Computed values

| crystal | space group | system | theory | remark | result | experiment |
|---|---|---|---|---|---|---|
| lanthanum monosilicide (LaSi) | Cmcm | elements: metals | r2SCAN | - | formation energy of the most stable exchange antisite pair 5.11 eV | - |
| magnesium orthosilicate (Mg2SiO4) | Fd-3m | - | DD-RSH-CAM | - | calculated electronic band gap 9.22 eV | Mg2SiO4 (forsterite, Pnma): band gap = 8.4 eV (single crystal) |
| InTlHf12Ge4C6 | P-6 | - | r2SCAN | - | mass per unit volume 11.87 g cm⁻³; formation energy with respect to competing phases 57 meV atom⁻¹; cohesive energy per atom 6.75 eV atom⁻¹; electronic density of states at the Fermi level N(E_F) 0.37 per eV per atom | - |
| NiTi17N18 | P4/mmm | - | r2SCAN | - | mass per unit volume 5.49 g cm⁻³; formation energy with respect to competing phases 28 meV atom⁻¹; cohesive energy per atom 6.56 eV atom⁻¹; electronic density of states at the Fermi level N(E_F) 0.41 per eV per atom | - |
| CoFeP | Pnma | - | r2SCAN | - | calculated electronic band gap 0.00 eV | - |
| Sn3Rh2S3 | R-3 | - | r2SCAN+rVV10 | - | heat of formation -0.66 eV atom⁻¹ | - |
| MoNi | P21/m | - | r2SCAN | - | V/N 12.9 Å³ per atom | - |
| Ti2Se3S3 | Pm | - | HSE06 | - | calculated electronic band gap 0.90 eV | - |
| Mo6AlMg2BiO24 | Pc | - | HSE06 | - | calculated E_g^dir 3.06 eV | - |
| Sc3SbTe3 | I4132 | hydrogen in an interstitial position (H_i) | r2SCAN+rVV10 | - | binding energy (BE) of one additional H atom -1.11 eV; effective volume of one added hydrogen atom 4.1 Å³; change in total cell magnetisation on addition of one hydrogen atom 0.00 μ_B | - |
| Cd2SiSeF6 | I-42d | - | HSE06 | - | calculated E_g^dir 3.99 eV; calculated band-gap energy (incl. SOC) 3.94 eV | - |
| Ti4GeBi2 | I4/mcm | - | r2SCAN | - | heat of formation -0.43 eV atom⁻¹ | - |
| V2Nb4CrSiO20 | P2 | - | r2SCAN | - | heat of formation -2.63 eV atom⁻¹ | - |
| GaNdCl4 | I41/amd | - | HSE06 | 4f levels left out | calculated E_g^dir 4.07 eV | - |
| Nd2GaAlO6 | P21/c | (112) surface | r2SCAN | - | surface energy σ 1.41 J/m^2 | - |
| Be4Mg3CaSi8P16 | P1 | - | LAK | - | net spin moment 0.00 μ_B/atom | - |